Simulation summary

ZrSeTe, neutral V_Se in a sheet, 36-atom supercell
functional: PBEsol
remark: doubtful
vacuum work function: 4.9 eV

intermetallic Hf₆Zn₇ [R3̄m, #166]
functional: PBEsol
remark: without LO-TO splitting
maximum zone-center phonon frequency (no LO-TO splitting): 257 cm-1